DFT results

formula & symmetry & functional & r2SCAN gap without the coupling [eV] \\
\hline
Rb3YBi2S6 & C2/m & r2SCAN & 2.42 \\
orthorhombic Ga₄Te₃ & Pnnm & r2SCAN & 0.40 \\
monoclinic K₃Ca(CO₃)(PO₄) & P2₁/m & r2SCAN & 5.06 \\
triclinic CeHf₇O₁₆ & P1 & r2SCAN & 2.15 \\